When the splitting in aqueous solution, by the F⁻ anion with the NH₄⁺ cation, of the Si–N bond in the Si(OH)₃-NHSiH₃ cluster used to model silicon nitride (3 further explicit waters, etchant at 1 mol/L, its parts already together, associative path) is calculated with ωB97M-V/C-PCM//B3LYP-D4 (remark: this method missed its lab check; in ωB97M-V/SMD it lies below a neighboring minimum, so is no barrier from that side), the relative Gibbs energy of TS3 (Si-N scission and H transfer, 25 °C, separated reactants = 0) is 7.4 kJ mol⁻¹.
When the aqueous cleavage of the Si-O bond of SiF3-OAs(OH)2 (a cluster model of arsenic-doped oxide) by acid hydrolysis with H3O⁺ (3 further explicit waters, etchant at 1 mol/L, associative path) is calculated with ωB97M-V/SMD//B3LYP-D4 (remark: this method missed its lab check; in ωB97M-V/SMD it lies below a neighboring minimum, so is no barrier from that side; probably too high, as the hydronium must stay beside the bond), the Gibbs free energy of TS3 (H transfer) relative to the separated reactants at 25 °C is 48.9 kJ mol⁻¹.
We ran LC-ωPBE-D3(BJ)/SMD//B3LYP-D4 on HF-induced splitting of Ga(OH)₂(H₂O)-PH₂ (GaP model cluster) at its Ga–P bond under aqueous conditions (6 further explicit waters, etchant at 1 mol/L, a path on which the metal first binds the new group) (remark: this method missed its lab check; in ωB97M-V/SMD it lies below a neighboring minimum, so is no barrier from that side; includes the metal's uptake of water; the metal may hold too few waters) and found that its free energy of the third transition state (Ga-P bond breaking) with respect to the isolated reactants at 25 °C is -13.9 kJ mol⁻¹.
When aqueous-phase rupture of the Ta–O linkage in TaO(OH)₂-OTaO(OH)₂, a cluster mimicking Ta₂O₅, by a pair of HF molecules (3 further explicit waters, etchant at 1 mol/L, its parts already together, a path on which the metal first binds the new group) is calculated with PBE0-D3(BJ)/SMD//B3LYP-D4 (remark: this method missed its lab check; in ωB97M-V/SMD it lies below a neighboring minimum, so is no barrier from that side; includes the metal's uptake of water; the metal may hold too few waters; forms with a further bridge, which can be much lower, were left out), the Gibbs free energy change at 25 °C from the separated reactants to the third transition state (2 H transfers) is -73.7 kJ mol⁻¹ and the TS6 Gibbs energy vs. free reactants (Ta-O bond rupture, 25 °C) is -86.9 kJ mol⁻¹.
We ran ωB97M-V/SMD//B3LYP-D4 on Si–O bond cleavage in SiF₃-OAs(OH)₂ (a cluster model of As-doped oxide) by aqueous HF (3 further explicit waters, etchant at 1 mol/L, associative path) (remark: this method missed its lab check; in ωB97M-V/SMD it lies below a neighboring minimum, so is no barrier from that side) and found that its Gibbs free energy of TS3 (H transfer) relative to the separated reactants at 25 °C is 1.6 kJ mol⁻¹ and its fourth transition-state free energy with respect to infinitely separated reactants (hydrogen transfer, 25 °C) is 2.8 kJ mol⁻¹.
We ran ωB97M-V/C-PCM//B3LYP-D4 on the aqueous reaction Y(OH)₂(H₂O)-OSi(OH)₃ + F⁻ (Y–O cleavage, Y silicate cluster model) (3 further explicit waters, etchant at 1 mol/L, a path on which the metal first binds the new group) (remark: this method missed its lab check; in ωB97M-V/SMD it lies below a neighboring minimum, so is no barrier from that side; the vibrations don't confirm a saddle; includes the metal's uptake of water; the metal may hold too few waters; forms with a further bridge, which can be much lower, were left out) and found that its free energy of the third transition state (Y-O bond breaking) with respect to the isolated reactants at 25 °C is -71.0 kJ mol⁻¹.
We ran ωB97M-V/C-PCM//B3LYP-D4 on Si–O bond cleavage in the silicon oxynitride cluster model Si(OSiH₃)₂(NH₂)-OSiH₃ by HF together with H₃O⁺ in aqueous solution (3 further explicit waters, etchant at 1 mol/L, its parts already together, associative path) (remark: this method missed its lab check; in ωB97M-V/SMD it lies below a neighboring minimum, so is no barrier from that side) and found that its Gibbs free energy of TS3 (H transfer) relative to the separated reactants at 25 °C is -21.1 kJ mol⁻¹.
When Si–Si bond rupture on H₂O attack in aqueous medium (silicon represented by the cluster Si(SiH₃)F₂–SiH₃) (3 further explicit waters, in pure water, associative path) is calculated with ωB97M-V/SMD//B3LYP-D4 (remark: this method missed its lab check; in ωB97M-V/SMD it lies below a neighboring minimum, so is no barrier from that side), the Gibbs free energy change at 25 °C from the separated reactants to the third transition state (3 H transfers) is 66.3 kJ mol⁻¹.
When aqueous-phase rupture of the Si–O linkage in Si(OH)₃-OSiH₃, a cluster mimicking SiO₂, by a pair of HF molecules (3 further explicit waters, etchant at 1 mol/L, its parts already together, associative path) is calculated with ωB97M-V/C-PCM//B3LYP-D4 (remark: this method missed its lab check; in ωB97M-V/SMD it lies below a neighboring minimum, so is no barrier from that side), the free energy of the third transition state (Si-O bond breaking) with respect to the isolated reactants at 25 °C is 40.0 kJ mol⁻¹.
We ran ωB97M-V/SMD//B3LYP-D4 on Zr–O bond cleavage by HCl in the zirconium silicate cluster model Zr(OH)₃-OSi(OH)₃ in aqueous solution (3 further explicit waters, etchant at 1 mol/L, its parts already together, a path on which the metal first binds the new group) (remark: this method missed its lab check; the vibrations don't confirm a saddle; includes the metal's uptake of water; the metal may hold too few waters; forms with a further bridge, which can be much lower, were left out) and found that its free energy of the third transition state (Zr-O bond breaking) with respect to the isolated reactants at 25 °C is -9.9 kJ mol⁻¹.
We ran r2SCAN-D4/SMD//B3LYP-D4 on HF-induced splitting of Si(OH)₃-OSiH₃ (SiO₂ model cluster) at its Si–O bond under aqueous conditions (1 further explicit water, etchant at 1 mol/L, associative path) (remark: this method missed its lab check; in ωB97M-V/SMD it lies below a neighboring minimum, so is no barrier from that side) and found that its free energy of the third transition state (Si-O bond breaking) with respect to the isolated reactants at 25 °C is 32.1 kJ mol⁻¹.